Calculated properties

O-doped Σ5 (210)[001] symmetric tilt grain boundary of bcc Mo (one solute atom per 0.89 nm²) was studied in RPBE (remark: the same calculation in r2SCAN missed its lab check), where its segregation energy from an interstitial site in bulk Mo (negative if bound) (most stable site) equals -2.42 eV.